Simulation summary

compound, symmetry, functional, density of states within about 0.2 eV of the Fermi level [states/eV per atom]
hexagonal CGeSn2, P-6m2, mBEEF, 0.363